r²SCAN+D3(BJ) gives trigonal Hf2ZrNbS8 [P3m1] (at a pressure of 8 GPa) a unit-cell parameter a of 3.473 Å, a lattice parameter c of 21.64 Å, a ρ_calc of 5.861 g/cm^3 and a mean NN distance of 2.488 Å.
M06-HF gives monoclinic CuHg2AlSe4 [Cm] (ε_[001] = -1%, uniaxial) a computed E_g of 5.69 eV.
PET-OMat-S (machine-learned potential) predicts that Ru3AlCo3 [R3m] (remark: not the ground state) has a cell volume per atom of 12.8 Å³/atom.
optPBE-vdW gives monoclinic Hf2IrPdSi2 [P2_1/m] (remark: doubtful: it includes the strain energy of another functional's geometry) an E − E(P21/c ordering) of 9.094 meV/atom.
r²SCAN+rVV10 predicts that Ti4Se3Te5 [Cm] has a cell volume per atom of 25.7 Å³/atom.
hybrid DFT (HSE06) gives stannite Cu2CdSiTe4 [I-42m] (-2.4% biaxial strain in the (110) plane) a cell volume per atom of 27.4 Å³/atom.
N12-SX gives cubic Pd7Ge [Fm-3m] a computed E_g of 0.00 eV.
DFT (PBEsol) predicts that Ba6Pt5O15 [R32] has a formation energy of -1.68 eV per atom.